[rev-vdW-DF2//r²SCAN+rVV10] otherwise adsorbate-free Si(001)-2×1 at +1.5% in-plane strain, reaction PH2* → PH* + H* (decomposition of an adsorbed fragment; the group's H moves to a surface Si atom that is two bonds from its site, and its P atom bonds to a surface Si atom that is bonded to its site) at the two atoms of one dimer (Si-PH2 and Si-H), 2.44 nm² cell (remark: r2SCAN+rVV10 missed its lab check on barriers; a bare dimer is flat rather than buckled in some state; a spin crossing wasn't calculated; on this stretched face a flat dimer may be lower): E_act = 0.97 eV, activation energy of the reverse reaction = 0.98 eV
[ωB97M-V//r²SCAN+rVV10] amorphous SiO2 with a methylated surface, used as a model of SiOCH, having 2.8 Si-CH3 and 1.4 OH per square nanometer, reaction RuCpEt(CO)2 → Ru(C5H5)Et(CO)* + CO (RuCpEt(CO)2 = dicarbonyl(cyclopentadienyl)(ethyl)ruthenium), 1.45 nm² cell (remark: r2SCAN+rVV10 missed its lab check on barriers; one patch of a glass that a learned potential made; the slab may have a lower form): E_a from the adsorbed state = 2.17 eV, transition-state level, with the zero of energy at the separated reactants = 1.39 eV